LAK on r²SCAN geometries gives an O atom (bonded to 1 In, 1 Ga and 1 Zn; 3.72 Å from the defect) at interstitial H (charge +1; as a hydroxyl; nearest metals Zn at 2.5 Å, In at 2.7 Å, Ga at 3.2 Å, Ga at 3.4 Å and Zn at 3.5 Å) in low-density a-InGaZnO$_4$ (ρ = 5.24 g/cm³) (remark: such values missed their lab check; a learned potential made the glass) a NQCC C_Q for ¹⁷O of 2.72 MHz.
DFT-r2SCAN predicts that an O atom (bonded to 1 In and 3 Zn at 1.95 to 2.14 Å) in amorphous oxide of In and Zn in the atomic ratio 1:3 (melt-quench model no. 4, without defects) (remark: such values missed their lab check; a learned potential made the glass) has a NQCC C_Q for ¹⁷O of 3.16 MHz and an asymmetry η$_Q$ of the quadrupole coupling tensor of 0.28.
DFT-r2SCAN gives an O atom (bonded to 1 Ga and 3 Zn; to 4 Zn without the defect; 2.68 Å from the defect) at an O vacancy holding one H (charge -1; as H on metal; the missing O was bonded to 1 Ga and 3 Zn; nearest metals Ga at 1.5 Å, Zn at 1.7 Å, Zn at 1.8 Å, Zn at 2.0 Å and Ga at 3.3 Å) in amorphous oxide of Ga and Zn in the atomic ratio 1:1 (remark: such values missed their lab check; a learned potential made the glass; metals trap two of the electrons, and in HSE06 such forms are almost never as stable as charge +1) a NQCC C_Q for ¹⁷O of 1.69 MHz and an asymmetry η$_Q$ of the quadrupole coupling tensor of 0.08.
DFT-r2SCAN gives an O atom (bonded to 3 In and 1 Zn; 3.35 Å from the defect) at interstitial H (charge +1; as a hydroxyl; nearest metals In at 2.6 Å, Zn at 2.6 Å, In at 2.6 Å, In at 2.6 Å and In at 2.7 Å) in amorphous In-Ga-Zn-O (In:Ga:Zn = 5:1:3) (remark: such values missed their lab check; a learned potential made the glass; the sign means little, as η is near 1) a NQCC C_Q for ¹⁷O of -1.41 MHz and an asymmetry η$_Q$ of the quadrupole coupling tensor of 0.92.
LAK on r²SCAN geometries predicts that an O atom (bonded to 1 Ga and 3 Zn; 2.63 Å from the defect) at an O vacancy (charge 0; the missing O was bonded to 2 In and 2 Zn; nearest metals In at 1.7 Å, In at 2.2 Å, Zn at 2.2 Å, Zn at 2.6 Å and In at 3.4 Å) in amorphous In-Ga-Zn-O (In:Ga:Zn = 4:2:3) (remark: such values missed their lab check; a learned potential made the glass) has a NQCC C_Q for ¹⁷O of 1.57 MHz.
DFT-r2SCAN gives an O atom (bonded to 4 In; 3.35 Å from the defect) at interstitial H (charge -1; as H on metal; nearest metals In at 1.7 Å, In at 1.9 Å, In at 2.7 Å, In at 2.8 Å and In at 3.4 Å) in amorphous oxide of In and Zn in the atomic ratio 1:1 (remark: such values missed their lab check; a learned potential made the glass; usually not the lowest form at this charge; the sign means little, as η is near 1) a NQCC C_Q for ¹⁷O of 1.33 MHz and an asymmetry η$_Q$ of the quadrupole coupling tensor of 0.92.
DFT-r2SCAN predicts that an O atom (bonded to 3 In and 1 Ga; 2.46 Å from the defect) at an O vacancy (charge 0; the missing O was bonded to 1 In, 2 Ga and 1 Zn; nearest metals Ga at 1.6 Å, In at 1.7 Å, Ga at 2.5 Å, Zn at 2.6 Å and In at 3.8 Å) in amorphous In-Ga-Zn-O (In:Ga:Zn = 1:2:1) (remark: such values missed their lab check; a learned potential made the glass) has a NQCC C_Q for ¹⁷O of 1.76 MHz and an asymmetry η$_Q$ of the quadrupole coupling tensor of 0.20.
HSE06 on r²SCAN geometries predicts that an O atom (bonded to 4 Zn at 1.95 to 2.02 Å) (the higher in coupling of 2 such) in amorphous oxide of Ga and Zn in the atomic ratio 1:5 (melt-quench model no. 1, without defects) (remark: such values missed their lab check; a learned potential made the glass) has a NQCC C_Q for ¹⁷O of 1.84 MHz.
HSE06 on r²SCAN geometries predicts that an O atom (bonded to 2 In, 1 Ga and 1 Zn; 2.88 Å from the defect) at interstitial H (charge -1; as H on metal; nearest metals In at 1.8 Å, Zn at 1.8 Å, In at 2.8 Å, Zn at 2.8 Å and Zn at 3.0 Å) in amorphous In-Ga-Zn-O (In:Ga:Zn = 3:1:2) (remark: such values missed their lab check; a learned potential made the glass; usually not the lowest form at this charge; includes a lasting rearrangement of the glass) has a NQCC C_Q for ¹⁷O of 3.57 MHz.
DFT-r2SCAN predicts that an O atom (bonded to 1 In and 2 Ga; 3.48 Å from the defect) at interstitial H (charge +1; as a hydroxyl; nearest metals In at 2.5 Å, In at 2.7 Å, Ga at 3.0 Å, In at 3.2 Å and In at 3.3 Å) in amorphous In-Ga-Zn-O (In:Ga:Zn = 1:4:1) (remark: such values missed their lab check; a learned potential made the glass) has a NQCC C_Q for ¹⁷O of 6.51 MHz and an asymmetry η$_Q$ of the quadrupole coupling tensor of 0.33.
LAK on r²SCAN geometries predicts that an O atom (bonded to 3 Ga; 3.18 Å from the defect) at an O vacancy holding one H (charge -1; as H on metal; the missing O was bonded to 3 Ga; nearest metals Ga at 1.3 Å, Ga at 1.6 Å, Ga at 2.6 Å, Ga at 3.5 Å and Ga at 3.5 Å) in amorphous form of Ga$_2$O$_3$ (remark: such values missed their lab check; a learned potential made the glass; metals trap two of the electrons, and in HSE06 such forms are almost never as stable as charge +1; the sign means little, as η is near 1) has a NQCC C_Q for ¹⁷O of -4.79 MHz.
r²SCAN with semicore states predicts that an O atom (bonded to 1 In and 2 Ga at 1.85 to 2.11 Å) in amorphous In-Ga-Zn oxide (In:Ga:Zn = 2:2:1) (defect-free, quenched sample 7) (remark: such values missed their lab check; a learned potential made the glass) has a NQCC C_Q for ¹⁷O of 4.59 MHz.
DFT-r2SCAN predicts that an O atom (bonded to 1 In and 2 Ga at 1.83 to 2.27 Å) in amorphous oxide of In and Ga in the atomic ratio 3:1 (melt-quench model no. 3, without defects) (remark: such values missed their lab check; a learned potential made the glass) has a NQCC C_Q for ¹⁷O of 3.96 MHz and an asymmetry η$_Q$ of the quadrupole coupling tensor of 0.71.
LAK on r²SCAN geometries gives an O atom (bonded to 3 In and 1 Ga; 3.54 Å from the defect) at interstitial H (charge -1; as H on metal; nearest metals Ga at 1.6 Å, Ga at 2.0 Å, Ga at 2.8 Å, In at 3.2 Å and In at 3.2 Å) in amorphous oxide of In and Ga in the atomic ratio 1:1 (remark: such values missed their lab check; a learned potential made the glass; usually not the lowest form at this charge) a NQCC C_Q for ¹⁷O of -2.21 MHz.
HSE06 on r²SCAN geometries gives an O atom (bonded to 4 Zn at 1.91 to 2.02 Å) in amorphous In-Ga-Zn-O (In:Ga:Zn = 1:3:6) (melt-quench model no. 3, without defects) (remark: such values missed their lab check; a learned potential made the glass) a NQCC C_Q for ¹⁷O of -1.85 MHz.
LAK on r²SCAN geometries gives an O atom (bonded to 2 Ga and 1 Zn; 3.52 Å from the defect) at an O vacancy (charge 0; the missing O was bonded to 3 Ga; nearest metals Ga at 1.4 Å, Ga at 1.6 Å, Ga at 2.3 Å, Zn at 3.2 Å and Ga at 3.3 Å) in amorphous oxide of Ga and Zn in the atomic ratio 2:1 (remark: such values missed their lab check; a learned potential made the glass) a NQCC C_Q for ¹⁷O of 5.83 MHz.
HSE06 on r²SCAN geometries gives an O atom (bonded to 2 In and 1 Zn; 3.86 Å from the defect) at an O vacancy holding one H (charge +1; as H on metal; the missing O was bonded to 1 In, 1 Ga and 2 Zn; nearest metals Zn at 1.6 Å, In at 2.0 Å, Ga at 2.5 Å, Zn at 3.1 Å and Zn at 3.3 Å) in amorphous In-Ga-Zn-O (In:Ga:Zn = 1:1:2) (remark: such values missed their lab check; a learned potential made the glass; includes a lasting rearrangement of the glass) a NQCC C_Q for ¹⁷O of 4.51 MHz.
LAK on r²SCAN geometries predicts that an O atom (bonded to 1 In and 3 Zn at 1.98 to 2.15 Å) in amorphous In-Ga-Zn oxide (In:Ga:Zn = 5:1:6) (defect-free, quenched sample 2) (remark: such values missed their lab check; a learned potential made the glass) has a NQCC C_Q for ¹⁷O of 0.95 MHz.
LAK on r²SCAN geometries predicts that an O atom (bonded to 2 Ga and 1 Zn; 2.57 Å from the defect) at an O vacancy holding two H (charge +2; as one H on metal and a hydroxyl; the missing O was bonded to 3 Ga; nearest metals Ga at 1.8 Å, Ga at 1.9 Å, Ga at 2.2 Å, Ga at 3.4 Å and Ga at 3.7 Å) in amorphous oxide of Ga and Zn in the atomic ratio 5:1 (remark: such values missed their lab check; a learned potential made the glass) has a NQCC C_Q for ¹⁷O of 4.25 MHz.
LAK on r²SCAN geometries gives an O atom (bonded to 3 Ga; 3.00 Å from the defect) at an O vacancy holding two H (charge +2; as one H on metal and a hydroxyl; the missing O was bonded to 1 In and 2 Ga; nearest metals Ga at 1.8 Å, In at 2.1 Å, Ga at 2.2 Å, In at 3.3 Å and Ga at 3.6 Å) in amorphous In-Ga oxide (In:Ga = 1:2) (remark: such values missed their lab check; a learned potential made the glass; the structure isn't a minimum in HSE06) a NQCC C_Q for ¹⁷O of 6.31 MHz.
HSE06 on r²SCAN geometries gives an O atom (bonded to 1 In and 2 Ga; 2.55 Å from the defect) at interstitial H (charge +1; as a hydroxyl; nearest metals Ga at 2.6 Å, Zn at 2.6 Å, Ga at 2.6 Å, Ga at 2.9 Å and Ga at 3.3 Å) in amorphous In-Ga-Zn oxide (In:Ga:Zn = 2:3:1) (remark: such values missed their lab check; a learned potential made the glass) a NQCC C_Q for ¹⁷O of 6.33 MHz.
DFT-r2SCAN gives an O atom (neighbours In at 2.01 Å (which has 5 O), In at 2.06 Å (5 O), In at 2.12 Å (6 O); 2.94 Å from the defect) at an O vacancy (charge +2; the missing O was bonded to 4 In; nearest metals In at 2.5 Å, In at 2.6 Å, In at 2.6 Å, In at 2.8 Å and In at 3.3 Å) in amorphous form of In$_2$O$_3$ (remark: such values missed their lab check; a learned potential made the glass; the sign means little, as η is near 1) a NQCC C_Q for ¹⁷O of -4.67 MHz and an asymmetry η$_Q$ of the quadrupole coupling tensor of 0.97.
LAK on r²SCAN geometries gives an O atom (bonded to 1 In, 2 Ga and 1 Zn; 3.40 Å from the defect) at an O vacancy holding one H (charge +1; as H on metal; the missing O was bonded to 2 In and 1 Zn; nearest metals In at 1.8 Å, Zn at 1.9 Å, In at 2.1 Å, In at 3.3 Å and Zn at 3.4 Å) in amorphous In-Ga-Zn-O (In:Ga:Zn = 3:1:1) (remark: such values missed their lab check; a learned potential made the glass; includes a lasting rearrangement of the glass) a NQCC C_Q for ¹⁷O of -2.09 MHz.
HSE06 on r²SCAN geometries predicts that an O atom (bonded to 3 In and 1 Zn at 2.05 to 2.24 Å) in amorphous In-Ga-Zn oxide (In:Ga:Zn = 4:1:1) (defect-free, quenched sample 2) (remark: such values missed their lab check; a learned potential made the glass) has a NQCC C_Q for ¹⁷O of 1.96 MHz.